DFT results

crystal  space group  method  result  experiment
SrAg2SiSeS3  #1  DFT (r2SCAN)  highest linear electro-optical (Pockels) coefficient 3.41 pm/V; largest EO figure of merit n³r 48.7 pm/V; largest electro-optic n³r normalised to the permittivity along the field 3.75 pm/V  -
Ba4Ti3O10  #42  DFT (r2SCAN)  highest linear electro-optical (Pockels) coefficient 22.6 pm/V; largest EO figure of merit n³r 244 pm/V; largest electro-optic n³r normalised to the permittivity along the field 8.05 pm/V  -
CsCa(CO3)F  #189  DFT (r2SCAN)  highest linear electro-optical (Pockels) coefficient 1.78 pm/V; largest EO figure of merit n³r 7.47 pm/V; largest electro-optic n³r normalised to the permittivity along the field 1.06 pm/V  -
Zn2(PO4)(OH)  #58  DFT (r2SCAN)  highest linear electro-optical (Pockels) coefficient 0.00 pm/V; largest EO figure of merit n³r 0.00 pm/V; largest electro-optic n³r normalised to the permittivity along the field 0.00 pm/V  -
SiO2  I-43m  DFT (r2SCAN)  highest linear electro-optical (Pockels) coefficient 0.35 pm/V; largest EO figure of merit n³r 0.91 pm/V; largest electro-optic n³r normalised to the permittivity along the field 0.29 pm/V; optical refractive index 1.372  SiO2 (quartz, P3121): refractive index 1.553 (at 589.3 nm, 293 K)
Li2CdSiO4  #31  DFT (r2SCAN)  highest linear electro-optical (Pockels) coefficient 1.30 pm/V; largest EO figure of merit n³r 7.06 pm/V; largest electro-optic n³r normalised to the permittivity along the field 0.95 pm/V  -
Sr4OCl6  #186  r2SCAN and r2SCAN+rVV10  highest linear electro-optical (Pockels) coefficient 0.48 pm/V; largest EO figure of merit n³r 2.42 pm/V; largest electro-optic n³r normalised to the permittivity along the field 0.32 pm/V  -
Te2SO4F6  #19  DFT (r2SCAN)  highest linear electro-optical (Pockels) coefficient 2.36 pm/V; largest EO figure of merit n³r 10.8 pm/V; largest electro-optic n³r normalised to the permittivity along the field 1.87 pm/V  -
RbCu2TaSe4  #40  r2SCAN and r2SCAN+rVV10  highest linear electro-optical (Pockels) coefficient 1.58 pm/V; largest EO figure of merit n³r 19.8 pm/V; largest electro-optic n³r normalised to the permittivity along the field 2.72 pm/V  -
ZnAlAsSe  #160  DFT (r2SCAN)  highest linear electro-optical (Pockels) coefficient 2.24 pm/V; largest EO figure of merit n³r 43.9 pm/V; largest electro-optic n³r normalised to the permittivity along the field 4.41 pm/V  -
AlNbO4  #30  DFT (r2SCAN)  highest linear electro-optical (Pockels) coefficient 5.31 pm/V; largest EO figure of merit n³r 49.7 pm/V; largest electro-optic n³r normalised to the permittivity along the field 2.83 pm/V  -
BaSbAsO6  P312  DFT (r2SCAN)  highest linear electro-optical (Pockels) coefficient 0.56 pm/V; largest EO figure of merit n³r 3.58 pm/V; largest electro-optic n³r normalised to the permittivity along the field 0.33 pm/V  -
Zr2Se3S3  #6  r2SCAN and r2SCAN+rVV10  highest linear electro-optical (Pockels) coefficient 3.53 pm/V; largest EO figure of merit n³r 84.4 pm/V; largest electro-optic n³r normalised to the permittivity along the field 8.77 pm/V  -
Ga2SnO4  #40  DFT (r2SCAN)  highest linear electro-optical (Pockels) coefficient 7.95 pm/V; largest EO figure of merit n³r 63.9 pm/V; largest electro-optic n³r normalised to the permittivity along the field 3.52 pm/V  -
Na3ReO5  #152  DFT (r2SCAN)  highest linear electro-optical (Pockels) coefficient 1.23 pm/V; largest EO figure of merit n³r 6.40 pm/V; largest electro-optic n³r normalised to the permittivity along the field 0.71 pm/V  -
Mg2InNbN4  #31  DFT (r2SCAN)  highest linear electro-optical (Pockels) coefficient 1.33 pm/V; largest EO figure of merit n³r 18.3 pm/V; largest electro-optic n³r normalised to the permittivity along the field 1.63 pm/V  -
YNbRh2Sb2  #31  DFT (r2SCAN)  highest linear electro-optical (Pockels) coefficient 0.86 pm/V; largest EO figure of merit n³r 59.5 pm/V; largest electro-optic n³r normalised to the permittivity along the field 2.58 pm/V  -
ZnO  #156  DFT (r2SCAN)  highest linear electro-optical (Pockels) coefficient 4.19 pm/V; largest EO figure of merit n³r 39.3 pm/V; largest electro-optic n³r normalised to the permittivity along the field 4.14 pm/V  -
Sc2TeO6  #150  DFT (r2SCAN)  highest linear electro-optical (Pockels) coefficient 0.60 pm/V; largest EO figure of merit n³r 4.91 pm/V; largest electro-optic n³r normalised to the permittivity along the field 0.33 pm/V  -
Pr4O4(PO4)Cl  #31  DFT (r2SCAN)  highest linear electro-optical (Pockels) coefficient 1.81 pm/V; largest EO figure of merit n³r 13.4 pm/V; largest electro-optic n³r normalised to the permittivity along the field 0.80 pm/V  -
Mg2GaPN4  #31  DFT (r2SCAN)  highest linear electro-optical (Pockels) coefficient 0.53 pm/V; largest EO figure of merit n³r 5.27 pm/V; largest electro-optic n³r normalised to the permittivity along the field 0.58 pm/V  -
BaBe(PO4)F  #9  DFT (r2SCAN)  highest linear electro-optical (Pockels) coefficient 3.48 pm/V; largest EO figure of merit n³r 15.4 pm/V; largest electro-optic n³r normalised to the permittivity along the field 1.34 pm/V  -
YAgS2  #156  DFT (r2SCAN)  highest linear electro-optical (Pockels) coefficient 5.24 pm/V; largest EO figure of merit n³r 80.9 pm/V; largest electro-optic n³r normalised to the permittivity along the field 5.37 pm/V  -
Ca2GaRhO5  Cmc21  DFT (r2SCAN)  highest linear electro-optical (Pockels) coefficient 1.06 pm/V; largest EO figure of merit n³r 9.17 pm/V; largest electro-optic n³r normalised to the permittivity along the field 0.70 pm/V  -
CsClO3  #160  DFT (r2SCAN)  highest linear electro-optical (Pockels) coefficient 2.66 pm/V; largest EO figure of merit n³r 10.4 pm/V; largest electro-optic n³r normalised to the permittivity along the field 1.93 pm/V  -
Ag2CdSiSeS3  #8  DFT (r2SCAN)  highest linear electro-optical (Pockels) coefficient 3.31 pm/V; largest EO figure of merit n³r 52.6 pm/V; largest electro-optic n³r normalised to the permittivity along the field 5.59 pm/V  -
PdF4  Fdd2  DFT (r2SCAN)  highest linear electro-optical (Pockels) coefficient 5.91 pm/V; largest EO figure of merit n³r 46.6 pm/V; largest electro-optic n³r normalised to the permittivity along the field 11.3 pm/V  -
Rb2Se2  P-62m  r2SCAN and r2SCAN+rVV10  highest linear electro-optical (Pockels) coefficient 0.41 pm/V; largest EO figure of merit n³r 2.05 pm/V; largest electro-optic n³r normalised to the permittivity along the field 0.44 pm/V  -
BiRhS  #198  DFT (r2SCAN)  highest linear electro-optical (Pockels) coefficient 1.81 pm/V; largest EO figure of merit n³r 220 pm/V; largest electro-optic n³r normalised to the permittivity along the field 6.84 pm/V; optical refractive index 4.953  -
Al2CO  Pna21  DFT (r2SCAN)  highest linear electro-optical (Pockels) coefficient 2.18 pm/V; largest EO figure of merit n³r 25.0 pm/V; largest electro-optic n³r normalised to the permittivity along the field 2.17 pm/V  -
BaSr3Sb2O  #107  r2SCAN and r2SCAN+rVV10  highest linear electro-optical (Pockels) coefficient 3.29 pm/V; largest EO figure of merit n³r 61.0 pm/V; largest electro-optic n³r normalised to the permittivity along the field 3.74 pm/V  -
SrAu2GeS4  I222  r2SCAN and r2SCAN+rVV10  highest linear electro-optical (Pockels) coefficient 3.98 pm/V; largest EO figure of merit n³r 57.0 pm/V; largest electro-optic n³r normalised to the permittivity along the field 4.20 pm/V  -